{"compound": "(101)-oriented alpha-cristobalite SiO2 with a silanol number of 4.9 OH/nm2 (all single silanols)", "system": "reaction O-H* + Si3H8 → O-SiH2(SiH3)* + SiH4 (first ligand exchange), cell area 1.63 nm²", "method": "transition-state theory on HSE06-D3(BJ)//r2SCAN+rVV10 with a ωB97M-V cluster correction", "remark": "r2SCAN+rVV10 missed its lab check on barriers", "log10 k for the surface reaction of the adsorbed reactant (k in s⁻¹, 300 °C)": -4.2, "log10 k for the surface reaction of the adsorbed reactant (k in s⁻¹, 400 °C)": -1.9}
{"compound": "the first transition state in the aqueous cleavage of the Sc-O bond of ScCl2(H2O)-OSc(OH)2(H2O) (a cluster model of Sc2O3) by HCl", "system": "3 further explicit waters, etchant at 1 mol/L, its parts already together, a path on which the metal first binds the new group; at this point: Sc-Cl forms", "method": "ωB97M-V/SMD//B3LYP-D4", "Sc(central)–O(leaving) Wiberg index": 0.52, "IAO partial charge of the central Sc [e]": 1.15, "net atomic charge of the leaving O from IAO population analysis [e]": -0.82, "Wiberg bond index (WBI) for the incipient Sc–Cl bond": 0.16}
{"compound": "reaction Al(C2H5)2(EtCp)* → Al(C2H5)(EtCp)* + C2H5* on Al-terminated Ni2Al3(10-11)", "method": "r2SCAN+rVV10//rev-vdW-DF2", "remark": "this method puts whole depositions too far uphill; an adsorbate's ring lies on the surface, and has nearly left its metal", "energy of reaction with all species adsorbed separately [eV]": -0.51}
{"compound": "gas-phase ion-pair formation e⁻ + P(NMe2)2 → P(NMe2)⁻ + NMe2⁺ (rearranged) + e⁻", "method": "ωB97M-V//ωB97X-D3(BJ)", "remark": "not checked against measurements", "thermochemical threshold Eth(0 K) [eV]": 7.91}
{"compound": "alpha-Al2O3", "space_group": "R-3c, rhombohedral", "system": "Ca–Zr complex (Ca_Al–Zr_Al), charge -1, spin 1/2, about C3 symmetry, nucleus: Al with 6 O at 1.81 to 2.00 Å, 2.89 Å from the atom with the most spin, mean of 3 alike", "method": "r2SCAN on HSE06 geometries", "²⁷Al nuclear quadrupole coupling constant (NQCC) [MHz]": 4.45, "net unpaired spin inside the atomic Voronoi polyhedron [electrons]": 0.002}
{"compound": "pristine palladium (111) substrate", "system": "O atom (bonded to H and C; donating an H bond to O) of intact adsorbed hexafluoroacetylacetone (enol), at a coverage of 0.95/nm²", "method": "PBEsol ΔSCF on r2SCAN+rVV10 geometries", "remark": "not checked against measurements", "core-level O 1s binding-energy shift (relative to O bonded to H and C in gaseous Hhfac, after adding the adsorbate-free surface's work function) [eV]": -2.85}
{"compound": "Ga-Zn-O in the amorphous phase (Ga:Zn at. ratio 5:1)", "system": "O atom (neighbours Ga at 1.80 Å (which has 3 O), Ga at 1.90 Å (4 O), Ga at 1.92 Å (5 O); 2.82 Å from the defect) at an O vacancy holding one H (charge +1; as H on metal; the missing O was bonded to 3 Ga; nearest metals Ga at 1.7 Å, Ga at 1.8 Å, Ga at 2.6 Å, Ga at 3.3 Å and Ga at 3.4 Å)", "method": "LAK on r2SCAN geometries", "remark": "such values missed their lab check; a learned potential made the glass; includes a lasting rearrangement of the glass", "¹⁷O C_Q [MHz]": 4.04, "asymmetry parameter η of the electric field gradient tensor": 0.39}
{"compound": "interstitial H in amorphous Ga-Zn oxide (Ga:Zn = 1:1)", "system": "162-atom sample no. 5", "method": "HSE06 (relaxed in HSE06)", "remark": "a learned potential made the glass; the activation energy is too high, to judge by measurements", "Em (long-range, from the deepest site), q = +1 [eV]": 1.03}
{"compound": "cubic Y2O3", "system": "Cu replacing Y (Cu_Y), at the Y site with 6 O neighbors (average distance 2.28 Å), spin moment 2 μB in the +2 charge state and 1 μB in the +1 charge state", "method": "r²SCAN", "remark": "the same atoms are lower as another defect; the spin is unsure; one charge would lose its carrier to a band; the host also self-traps holes; such energies were too low in their lab check", "optical ionization energy (vertical) for hole detrapping from charge +2 [eV]": 0.56}
{"compound": "SnSSe (S-Sn-Se from the bottom) on ZrSe2 bilayer sliding from AbC AbC to AbC BcA stacking", "system": "stacking written from the bottom layer up, anion sites capitalized, lattice mismatch fully accommodated by strain", "method": "rev-vdW-DF2", "remark": "not checked against measurements", "a-axis lattice constant [Å]": 3.763}
{"compound": "Cu", "space_group": "Fm-3m", "system": "randomly placed Nb atoms on Cu sites, 12.0 per 100 lattice sites", "method": "GGA-PBEsol", "closest Nb···Nb contact [Å]": 2.52, "shortest Nb–Cu distance [Å]": 2.54, "closest Cu···Cu contact [Å]": 2.40}
{"compound": "amorphous In-Ga-Zn oxide (In:Ga:Zn = 2:1:2)", "system": "O atom (bonded to 2 In, 1 Ga and 1 Zn; to 2 In and 1 Ga without the defect; 2.48 Å from the defect) at an O vacancy holding two H (charge 0; as two H on metals; the missing O was bonded to 1 In, 1 Ga and 1 Zn; nearest metals Ga at 1.7 Å, Zn at 2.1 Å, In at 2.2 Å, Zn at 3.4 Å and Ga at 3.5 Å)", "method": "r²SCAN", "remark": "not checked against measurements; a learned potential made the glass; with the core hole its sign may differ", "O 1s binding energy shift in the initial-state approximation, relative to the O mean in the pristine film [eV]": 0.24, "initial-state chemical shift of the O 1s XPS binding energy from the same atom's defect-free value [eV]": -0.10}